Simulation summary

According to r2SCAN + one-dimensional multiphonon theory with HSE06 coupling, a Se_C center in 4H-silicon carbide (on the hexagonal site of C, net spin 1 μB at charge +1 and 0 μB at charge 0) (remark: near or past the s-wave limit, so it only shows fast capture; such values missed their lab check badly, and real capture can be far faster) has a direct non-radiative multiphonon capture cross-section for electrons at 300 K, defect initially in charge state +1 of 3.3e-13 cm².
At the HSE06 + one-dimensional multiphonon theory level, a Hg_Zr center in monoclinic zirconium dioxide (net spin 0 μB at charge 0 and 1 μB at charge -1, in a metastable form at charge -1) (remark: one charge is never the lowest (negative U); near or past the s-wave limit, so it only shows fast capture; such values missed their lab check badly, and real capture can be far faster) shows a direct non-radiative multiphonon capture cross-section for electrons at 300 K, defect initially in charge state 0 of 5.5e-14 cm², a direct non-radiative multiphonon capture cross-section for electrons at 150 K, defect initially in charge state 0 of 8.8e-14 cm², a direct non-radiative multiphonon capture cross-section for electrons at 450 K, defect initially in charge state 0 of 3.9e-14 cm², a direct multiphonon electron capture coefficient at 300 K for the defect in charge state 0 of 3.7e-07 cm³/s and a thermal activation energy of σn near 300 K, electron capture at q = 0 of -0.02 eV.
At the DD-r2SCAN + one-dimensional multiphonon theory with HSE06 coupling level, the (B_Si–Hᵢ) defect complex in beta-silicon nitride (net spin 1 μB at charge -1 and 0 μB at charge -2, in a metastable form at charge -2) (remark: one charge is never the lowest (negative U); it has rearranged away from the named sites; the pair isn't bound at some charges; one vibration describes it poorly; depends on where the coupling is taken; such values missed their lab check badly, and real capture can be far faster) shows a direct non-radiative multiphonon capture cross-section for electrons at 300 K, defect initially in charge state -1 of 9.5e-23 cm².
At the HSE06 + one-dimensional multiphonon theory level, a Se_O center in IGZO [P2/m, #10] (with its cations ordered, on the O site with 2 Ga + 2 Zn neighbours at a mean 2.03 Å, net spin 1 μB at charge +3 and 0 μB at charge +2, in a metastable form at charge +3) (remark: one charge is never the lowest (negative U); one charge would lose its carrier to a band; other routes probably dominate; such values missed their lab check badly, and real capture can be far faster) shows a direct non-radiative multiphonon capture cross-section for electrons at 300 K, defect initially in charge state +3 of 2.9e-21 cm², a direct non-radiative multiphonon capture cross-section for electrons at 150 K, defect initially in charge state +3 of 1.2e-23 cm², a direct non-radiative multiphonon capture cross-section for electrons at 450 K, defect initially in charge state +3 of 9.9e-20 cm², a direct multiphonon electron capture coefficient at 300 K for the defect in charge state +3 of 6.8e-14 cm³/s and a thermal activation energy of σn near 300 K, electron capture at q = +3 of 0.23 eV.